DFT results

HSE06 on r²SCAN geometries predicts that Si3Ge (space group P-4m2) in which In replaces 3.12% of the Ge atoms (3.8×10²⁰ cm⁻³) (ordered alloy phase, periodic dopants in the neutral charge state, undoped r2SCAN lattice vectors, spin-orbit effects omitted) (remark: this method missed its lab check) has an optical effective mass along c of the undoped host in the rigid-band approximation at the same hole concentration of 0.329 m₀ and an optical effective mass perpendicular to the c axis of the undoped host in the rigid-band approximation at the same hole concentration of 0.333 m₀. r²SCAN gives InAlP2 in space group P-4m2 doped to 3.4×10²⁰ cm⁻³ with C on the P sublattice (1.56% of sites) (ordered alloy phase, periodic dopants in the neutral charge state, undoped r2SCAN lattice vectors, spin-orbit effects omitted) (remark: the same calculation in HSE06 missed its lab check) an optical effective mass along c of the undoped host in the rigid-band approximation at the same hole concentration of 0.715 m₀ and an optical effective mass perpendicular to the c axis of the undoped host in the rigid-band approximation at the same hole concentration of 0.541 m₀. r²SCAN gives Si3Ge (P-4m2) with As on 1.04% of the Si sites (3.8×10²⁰ cm⁻³) (ordered alloy, periodic array of neutral dopants, site beside 2 Si and 2 Ge, at the undoped r2SCAN lattice, site symmetry mm2, no spin-orbit coupling) (remark: the same calculation in HSE06 missed its lab check; another form is close in energy, and other methods may prefer it) a m*_opt ∥ c (undoped host, rigid bands, same n) of 0.362 m₀ and an in-plane (⊥ c) electron optical mass for the rigid-band host at equal carrier concentration of 0.479 m₀. r²SCAN predicts that α-Ga2O3:H (R-3c) with H_O on 2.08% of O sites, 1.3×10²¹ cm⁻³ (periodic dopants in charge state q = 0, undoped lattice parameters from r2SCAN, w/o SOC) (remark: the same calculation in HSE06 missed its lab check) has a m*_opt ∥ c (undoped host, rigid bands, same n) of 0.454 m₀ and an in-plane (⊥ c) electron optical mass for the rigid-band host at equal carrier concentration of 0.431 m₀. r²SCAN on r²SCAN+rVV10 geometries gives HfS2 (P-3m1) with Br on 5.56% of the S sites (1.7×10²¹ cm⁻³) (bulk layered crystal, periodic array of neutral dopants, at the undoped r2SCAN+rVV10 lattice, no spin-orbit coupling) (remark: the same calculation in HSE06 missed its lab check) a m*_opt ∥ c (undoped host, rigid bands, same n) of 7.52 m₀ and an in-plane (⊥ c) electron optical mass for the rigid-band host at equal carrier concentration of 0.497 m₀. HSE06 on r²SCAN geometries gives Cl_O-doped TiO2 anatase (I41/amd) at 3.12% O-site occupancy (1.8×10^21 cm^-3) (periodic array of neutral dopants, undoped r2SCAN lattice, site symmetry m, no SOC) (remark: this method missed its lab check) a m*_opt ∥ c (undoped host, rigid bands, same n) of 10.8 m₀ and an in-plane (⊥ c) electron optical mass for the rigid-band host at equal carrier concentration of 0.698 m₀. LAK on r²SCAN geometries predicts that Si3Ge (space group P-4m2) in which Bi replaces 3.12% of the Ge atoms (3.8×10²⁰ cm⁻³) (ordered alloy phase, periodic dopants in the neutral charge state, undoped r2SCAN lattice vectors, spin-orbit effects omitted) (remark: the same calculation in HSE06 missed its lab check) has a m*_opt ∥ c (undoped host, rigid bands, same n) of 0.368 m₀ and an in-plane (⊥ c) electron optical mass for the rigid-band host at equal carrier concentration of 0.487 m₀. r²SCAN gives Sb-substituted Zn2SnO4 (P4122) (3.12% Zn-site substitution, [Sb] = 7.7×10²⁰ cm⁻³) (ordered neutral dopants, site CN = 4 (O neighbors), undoped-host lattice (r2SCAN), site sym. 2, w/o SOC) (remark: the same calculation in HSE06 missed its lab check) a m*_opt ∥ c (undoped host, rigid bands, same n) of 0.403 m₀ and an in-plane (⊥ c) electron optical mass for the rigid-band host at equal carrier concentration of 0.397 m₀.